Simulation summary

PBEsol on HSE06 geometries run on quartz (SiO2) (P3_221), O-site F neighboring the H interstitial, charge +1, spin 1/2, about C1 symmetry, nucleus: O with 2 Si at 1.61 to 1.62 Å, 2.48 Å from the atom with the most spin (remark: this charge is never the stable one) finished: ¹⁷O Fermi contact term = -13.9 MHz, axial component of the ¹⁷O hyperfine tensor, (A∥ − A_iso)/2 = -3.05 MHz, ¹⁷O quadrupolar coupling constant CQ = -5.05 MHz, net unpaired spin inside the atomic Voronoi polyhedron = 0.018 electrons
PBEsol on HSE06 geometries run on m-HfO2, Hf-site Fe, charge 0, spin 2, about C1 symmetry, nucleus: O with 1 Fe at 1.89 Å and 2 Hf at 2.08 to 2.09 Å, 1.89 Å from the atom with the most spin (remark: the ground state is unsure) finished: ¹⁷O Fermi contact term = -4.53 MHz, axial component of the ¹⁷O hyperfine tensor, (A∥ − A_iso)/2 = 1.94 MHz, ¹⁷O quadrupolar coupling constant CQ = -4.73 MHz, net unpaired spin inside the atomic Voronoi polyhedron = 0.058 electrons
HSE run on corundum (Al2O3), Al-site Cu, charge 0, spin 1, about C3 symmetry, nucleus: O with 4 Al at 1.86 to 1.97 Å, 4.66 Å from the atom with the most spin, mean of 3 alike finished: ¹⁷O Fermi contact term = -1.04 MHz, axial component of the ¹⁷O hyperfine tensor, (A∥ − A_iso)/2 = -0.79 MHz, ¹⁷O quadrupolar coupling constant CQ = 2.37 MHz, asymmetry parameter of the electric-field-gradient (EFG) tensor = 0.51, net unpaired spin inside the atomic Voronoi polyhedron = 0.008 electrons, p-orbital spin population in the atom's PAW sphere = 0.007 electrons
r2SCAN on HSE06 geometries run on wurtzite ZnO (P6_3mc), Zn-site Co, charge +1, spin 2, about Cs symmetry, nucleus: O with 4 Zn at 1.95 to 1.98 Å, 4.96 Å from the atom with the most spin, mean of 6 alike (remark: in a test radical the isotropic part was over 25% off the all-electron value) finished: ¹⁷O Fermi contact term = -0.46 MHz, axial component of the ¹⁷O hyperfine tensor, (A∥ − A_iso)/2 = -0.28 MHz